First-principles data

TiSi2 in Cmcm, 0.2 at.% excess Ti by RPBE + dilute-defect thermodynamics (remark: the same calculation in r2SCAN missed its lab check on diffusion in compounds; a lower path may exist) → effective diffusion activation energy along [100] at 300 °C, Ti vacancy mechanism, sum of formation and migration energies 6.08 eV, effective activation energy for divacancy-mediated diffusion along the a axis at 300 °C (formation + migration) 4.54 eV, apparent activation energy of a-axis diffusion by the Ti interstitial mechanism at 300 °C, including defect formation and migration 5.06 eV